Simulation summary

| Compound | System | Functional | Remark | Energy relative to the antipolar Pbca phase [meV per formula unit] |
|---|---|---|---|---|
| Hf0.5Zr0.5O2, tetragonal, S.G. P42/nmc, 12.5% of cation sites occupied by Si | fully relaxed Hf14Zr14Si4O64 supercell, one special quasi-random structure | r2SCAN | the same calculation in r2SCAN+rVV10 missed its lab check; the tetragonal cell is distorted, and is tetragonal only on average | -135.9 |
| tetragonal (P42/nmc) ZrO2 with Si on 9.38% of the cation sites | stress-free, one quasi-random Zr29Si3O64 cell | r2SCAN+rVV10 | this method missed its lab check | -115.6 |
| tetragonal (P42/nmc) ZrO2 with Si on 12.5% of the cation sites, with the dopants filling adjacent cation planes in turn, normal to the polar phase's b axis | stress-free, Zr28Si4O64 cell | HSE06 on r2SCAN+rVV10 geometries | the same calculation in r2SCAN+rVV10 missed its lab check | -169.6 |
| tetragonal (P42/nmc) Hf0.5Zr0.5O2 with Ce on 37.5% of the cation sites | stress-free, one quasi-random Ce12Hf10Zr10O64 cell | r2SCAN+rVV10 | this method missed its lab check | -23.7 |